a search for surface states (r²SCAN) gives ruarsite (RuAsS) (P21/c) (remark: may differ on a face or cut of like energy) a surface band gap (semilocal DFT) of 0.42 eV. a search for surface states (r²SCAN+rVV10) gives Mg4Te3S (I-42m) (remark: may differ on a face or cut of like energy) a surface band gap (semilocal DFT) of 2.55 eV. a search for surface states (r²SCAN) predicts that BaCu2SnSe4 (Ama2) (remark: may differ on a face or cut of like energy) has a surface band gap (semilocal DFT) of 0.00 eV. a search for surface states (r²SCAN) predicts that monoclinic CuLaSe2 (P21/c) has a surface band gap (semilocal DFT) of 1.18 eV.